Q: What does GGA-PBEsol give for tetragonal InLaMgO4 [I4mm]?
A: The electron effective mass is 0.27 mₑ.

Task: estimate the MS2 result for anti-CdCl2-type Cs2O [R-3m] (-1.2% biaxial strain in the (0001) plane).
Answer: electron effective mass 0.41 mₑ

Experiment gives unstrained Nb2O5 (phase not stated) an electron mass of 3 m_e (density-of-states).
Q: What does GGA-PBE give for monoclinic Nb2O5 [P2/m] (-3% uniaxial strain along [010]) (remark: doubtful)?
A: The electron effective mass is 0.94 mₑ.

Task: estimate the PW91 result for hexagonal InTeCl [P6_3mc].
Answer: electron effective mass 0.44 mₑ

Task: estimate the GGA-PBE result for tetragonal HfPbO2S [P4/mmm] (at 5 GPa).
Answer: electron effective mass 0.18 mₑ

Task: estimate the GLLB-SC result for orthorhombic GaLiO2 [Pna2_1] (-1.5% uniaxial strain along [010]).
Answer: electron effective mass 0.47 mₑ

Q: What does r²SCAN give for SnZrSe4 [I-4] (+2% biaxial strain in the (001) plane)?
A: The electron effective mass is 0.67 mₑ.

Task: estimate the r²SCAN result for α-Ge3N4 (+2% biaxial strain in the (0001) plane, other dimensions held).
Answer: electron effective mass 0.23 mₑ